DFT results

unpassivated silicon (100) in the p(2×2) tilted-dimer structure, Ga atom (bonded to 3 C, and to Si of the surface) of intact adsorbed GaMe3, 0.85 nm⁻² coverage by PBEsol ΔSCF on r²SCAN+rVV10 geometries (remark: not checked against measurements; at best metastable, as a reacted form is lower) -> Ga 2p3/2 CLS (ref. Ga bound to 3 C in GaMe3 gas) -2.98 eV
reaction Ru(PhEt)(chd)* → Ru(cyclo[CH2CHCHCHCHCH])(PhEt)* + H* on Ru(10-15), PhEt: ethylbenzene, chd: 1,3-cyclohexadiene by harmonic transition-state theory on rev-vdW-DF2 (remark: this method missed its lab check on barriers; a bond is so stretched that an adsorbate may be little more than its pieces) -> log10(k_f/s⁻¹) at 200 °C 11.1, log10(k_f/s⁻¹) at 300 °C 11.5, log10(k_f/s⁻¹) at 400 °C 11.7
isolated nickel adatom on a two-layer pseudomorphic nickel film on the (100) surface of copper by DFT-PBEsol (remark: the same calculation in r2SCAN+rVV10 missed its lab check on metal adatoms; the added element's arrangement is assumed) -> energy change on adsorbing an isolated atom on the surface (negative if bound) -4.680 eV
reaction Ir(cyclo[CCH2CH2CHCHCH2CH2CH])(MeCp)* → Ir(MeCp)* + cyclo[CCH2CH2CHCHCH2CH2CH]* on Ir(111) precovered with 5.0 O per nm², 1.61 nm² of surface per periodic cell by optB88-vdW//rev-vdW-DF2 (remark: the same calculation in rev-vdW-DF2 missed its lab check on clean surfaces' barriers; only an estimate, as no saddle converged) -> activation barrier relative to the adsorbed reactant 2.04 eV, E_TS − E(separately adsorbed products) 2.28 eV
hydroxylated (-111) surface of monoclinic ZrO2, with 4.5 bridging OH groups per nm², reaction [C2H5O]* + HfCl4 → Cl* + [C2H5O]HfCl3* at a full inhibitor layer of ethanol (bound by EtOH + OH* → C2H5O* + H2O; 4.5 per nm²), A = 1.33 nm², P = 10 Pa by transition-state theory on HSE06-D3(BJ)//r²SCAN+rVV10 (remark: not checked against measurements; from a constrained structure, not a true saddle; in the adsorbed product the ligand only bridges to the surface; other bonds change too; the separated products may be too high; with estimated vibrations) -> log10 of the site-normalized net reaction rate in s⁻¹ at 150 °C, with competing channels neglected 4.2, log10 of the site-normalized net reaction rate in s⁻¹ at 250 °C, with competing channels neglected 4.1, log10 of the site-normalized net reaction rate in s⁻¹ at 350 °C, with competing channels neglected 4.0
Ga1 In1 O4 Zn1 (P2/m, no. 10), silicon-on-gallium substitution paired with a vacant zinc site, Ga and Zn ordered in rows, charge 0, spin 1/2, about C1 symmetry, nucleus: In with 6 O at 2.10 to 2.28 Å, 4.59 Å from the atom with the most spin by DD-PBE0 on HSE06 geometries (remark: this charge is never the stable one; the isotropic part lacks core polarization) -> ¹¹⁵In isotropic hyperfine constant -13.2 MHz, ¹¹⁵In anisotropic HF coupling A_aniso (A∥ = A_iso + 2A_aniso) 0.43 MHz
amorphous phase of In-Ga-Zn-O with 3:1:2 cation stoichiometry, O atom (neighbours Zn at 1.97 Å (which has 4 O), In at 2.10 Å (6 O), In at 2.25 Å (6 O), In at 2.60 Å (6 O)), quenched, defect-free, sample ID 3, 1 eV broadening applied, energy calibrant: measured ZnO peak by LAK with a full core hole on r²SCAN geometries (remark: not checked against measurements; a learned potential made the glass) -> X-ray absorption cross-section σ at O K-edge peak 1 of 2 0.99 Mb, O K-edge absorption cross section at the 2nd of 2 peaks 0.82 Mb
aqueous conversion of [La(C2H6O7P2)(H2O)6]⁺ (square antiprismatic, singlet, ligand bound by 2 phosphoryl O, protonated at alcohol O and phosphoryl O ×2) to [La(C2H6O7P2)(H2O)5]⁺ (dodecahedral, singlet, ligand bound by 1 alcohol OH and 2 phosphoryl O, protonated at coordinated alcohol O and phosphoryl O ×2), balanced by liquid water; ligand, in any protonation state: 1-hydroxyethane-1,1-diphosphonate by PBE0-D3(BJ)/SMD//B3LYP-D4 with no outer waters (remark: not checked against measurements) -> standard free energy change ΔG° at 25 °C 7.6 kJ/mol
amorphous HfO2 with 6.7 OH/nm², dimethylbis(methylcyclopentadienyl)hafnium adsorbed on a full inhibitor layer of (dimethylamino)trimethylsilane (bound by SiMe3(NMe2) + H* → SiC3H9* + C2H7N; 2.5 per nm²), less one molecule per cell,, cell footprint 1.19 nm² by rev-vdW-DF2//r²SCAN+rVV10 (remark: not checked against measurements; one patch of a glass that a learned potential made) -> molecular adsorption energy (negative if bound) -0.89 eV
β-Si3N4(0001) with 6.0 NH2 and 6.0 NH per nm², etch step (*N)2(*NH)Si(SH) + HF(g) → (*N)2(*NH)SiF + H2S(g) (HF replacing SH), 1.50 nm² cell by HSE06-D3(BJ)//r²SCAN+rVV10 with a CCSD(T) cluster correction (remark: not checked against measurements) -> adsorption energy E_ads before reaction (negative = exothermic) -0.35 eV, overall reaction energy (isolated reactants to isolated products) -0.85 eV, energy of the adsorbed products relative to the separated reactants -1.16 eV, desorption energy E_des of the volatile product 0.30 eV
diffusion of the interstitial H along the Σ5 (210)[001] symmetric tilt grain boundary in CsCl-type NiAl by DFT-PBEsol (remark: not checked against measurements) -> defect formation energy at the boundary minus that of the same defect in bulk NiAl -0.66 eV
amorphous Ga2O3, one He atom, at one cell's lowest site, centred 2.72 Å from the nearest atom of the undisturbed glass, closest contact He to O 2.76 Å by r²SCAN+rVV10 (remark: not checked against measurements; a learned potential made the glass) -> binding energy of the dissolved species in the host (free gas as zero, negative if bound) 0.00 eV, ZPE correction to the solution energy 0.03 eV
Sn-doped polar orthorhombic ZrO2 (Pca2₁) with Sn on 25% of cation sites, unstressed, a single quasi-random Zr24Sn8O64 supercell, uniform P reversal in which polar and spacer layers trade places by HSE06 on r²SCAN+rVV10 geometries -> calculated E_gap (at the transition state) 5.39 eV
O1 Zn1, nitrogen-on-oxygen substitution, q = 0, S = 1/2, approximate Cs symmetry by DD-PBE0 on HSE06 geometries (remark: its structure isn't quite that of the measured centre) -> integrated spin density summed over all N sites 0.69 electrons, integrated spin density summed over all O sites 0.17 electrons, integrated spin density summed over all Zn sites 0.14 electrons
(CH3)3CNH2 ligand loss from Ta((CH3)3CNH2)(NH2)* to give Ta(NH2)* and (CH3)3CNH2* on the N-terminated ε-TaN(10-11) surface by optB88-vdW//rev-vdW-DF2 (remark: the same calculation in rev-vdW-DF2 missed its lab check) -> activation barrier relative to the adsorbed reactant 1.17 eV
wurtzite-structure AlN with 8.33% of its cation sites occupied by Sc, (0001) film, -1% biaxial strain, one Al44Sc4N48 SQS by DFT (LDA) (remark: not checked against measurements) -> longitudinal wave velocity along the c axis at constant electric displacement 10.49 km/s
aqueous conversion of [Bi(NH3)2(OH)(H2O)3]²⁺ (octahedral, singlet) to [Bi(NH3)2(OH)(H2O)4]²⁺ (pentagonal bipyramidal, singlet), H₂O(l) used to balance the equation by ωB97M-V/SMD//B3LYP-D4 with 12 explicit outer waters and a learned potential's vibrations (remark: not checked against measurements; unsure by about 10 kJ/mol) -> standard free energy change ΔG° at 25 °C 2.0 kJ/mol
fluorinated α-Al2O3(0001), θ(F) = 15.3 nm⁻², reaction Al(acac)* + F* + Hacac(g) → Al(acac)2* + HF(g) at a top Al atom (originally bonded to 3 O and 3 F), simulation cell with a 1.37 nm² cross-section parallel to the surface by r²SCAN+rVV10 (remark: not checked against measurements; a state may be metastable) -> ligand-uptake reaction energy 0.06 eV
polar orthorhombic (Pca21) ZrO2 with La on 3.12% of the cation sites and Cl on 1.56% of the anion sites, relaxed lattice parameters and positions (zero stress), one Zr31LaO63Cl SQS, no configurational averaging by DFT-PBEsol (remark: not checked against measurements) -> cell length a 5.288 Å, b-axis length 5.087 Å, cell parameter c 5.100 Å
cubic Y2O3 (Ia-3, no. 206), vacant oxygen site, total magnetic moment 1 μB for q = +1 and 0 μB for q = 0 by DFT-HSE06 (remark: such barriers missed their lab check, and real ones can be far lower) -> classical electron capture barrier at charge +1 from the configuration coordinate diagram 0.19 eV, Marcus barrier height for electron trapping at the defect with charge +1 0.16 eV
gas-phase dissociation AcOnBu → CH3C(O)OCH2 + nPr, parent molecule: butyl acetate by ωB97M-V//ωB97X-D3(BJ) (remark: not checked against measurements; a structure keeps a stray imaginary mode) -> energy required to break the bond at T = 0 K 3.74 eV
MoO3(a) → MoO2(a) + O(a) on the Mo(321) facet by rev-vdW-DF2 (remark: this method missed its lab check) -> activation barrier relative to the adsorbed reactant 0.15 eV, E_TS − E(gas-phase reactant) -7.22 eV
B1 N1 (F-43m, no. 216), anti-phase boundary on the (110) plane, slid off the ideal structure parallel to the fault plane, biaxially compressed by 2% in that plane by LDA on r²SCAN geometries (remark: not checked against measurements) -> planar fault energy 6321 mJ/m²
Co(CH2CCH2)(CO)3(ads) → Co(CO)3(ads) + CH2CCH2(ads) on Co(0001) by harmonic transition-state theory on rev-vdW-DF2 (remark: this method missed its lab check on barriers) -> log10(k_f/s⁻¹) at 200 °C 9.1, log10(k_f/s⁻¹) at 300 °C 9.9, log10(k_f/s⁻¹) at 400 °C 10.4
reaction CHF=CF(g) + e⁻ → C2F2⁺(g) + H(g) + 2e⁻, parent molecule: 1,2-difluorovinyl radical by CCSD(T)//ωB97X-D3(BJ) (remark: not checked against measurements) -> thermodynamic energy threshold E_thr at 0 K 13.82 eV
dried a-SiO2 substrate with strained Si exposed at the surface and free OH at 1.4 groups/nm², reaction O-H* + B2H6 → O-B2H5* + H2, cell footprint 1.45 nm² by optB88-vdW//r²SCAN+rVV10 (remark: not checked against measurements; one patch of a glass that a learned potential made; other bonds change too; the slab has a lower form) -> overall reaction energy, separated reactants to separated products -0.68 eV
C1 Si1 (F-43m, no. 216), Si-site P at the (111) ESF, charge state +1 by HSE06 on r²SCAN geometries (remark: not checked against measurements) -> dopant segregation energy at the site closest to the fault plane, taken from the side of the polar fault with the lower dopant energy, negative values meaning segregation is favored 0.158 eV, dopant segregation energy at the most favorable site near the fault, taken from the side of the polar fault with the lower dopant energy, negative values meaning segregation is favored 0.024 eV
diamond(100)(2×1) + 2.0 F/nm², adsorbed on the bare symmetric-dimer surface, reaction 1/2 F2(g) → F(surface), simulation cell with a 1.01 nm² cross-section parallel to the surface by r²SCAN+rVV10 (remark: this method missed its lab check on metals; r2SCAN+rVV10's magnetism here may be an artefact) -> mean reaction energy between zero coverage and this coverage -3.98 eV
wurtzite AlN with Sr on 8.33% of the cation sites and Zr on 8.33% of the cation sites, stress-free, one quasi-random Al40Sr4Zr4N48 cell by DFT (LDA) -> static dielectric constant perpendicular to c at fixed strain 9.81, clamped static relative permittivity along the c axis 12.27
elementary step TaCl* + H* → Ta* + HCl* on TaSi2(10-12) with Si termination by RPBE//rev-vdW-DF2 -> reaction barrier referenced to the separately adsorbed reactants 3.01 eV
HfZrO4 (Pc), interstitial O next to interstitial O, polar orthorhombic phase, Hf and Zr in alternate (001) planes, charge -1, spin 1/2, about C1 symmetry, nucleus: Hf with 7 O at 2.06 to 2.24 Å, 2.06 Å from the atom with the most spin by PBEsol on HSE06 geometries (remark: this charge is never the stable one; the isotropic part lacks core polarization) -> isotropic hyperfine coupling constant of ¹⁷⁷Hf -7.94 MHz, b(¹⁷⁷Hf) in A∥ = a + 2b -0.30 MHz
gas-phase reaction In(NEt2)3 → InH(NEt2)2 + EtN=CHMe by transition-state theory on PBE0-D3(BJ) (remark: not checked against measurements) -> log10 of the high-pressure-limit rate constant in s⁻¹ at 200 °C -2.9, log10 of the high-pressure-limit rate constant in s⁻¹ at 300 °C -0.1, log10 of the high-pressure-limit rate constant in s⁻¹ at 400 °C 1.9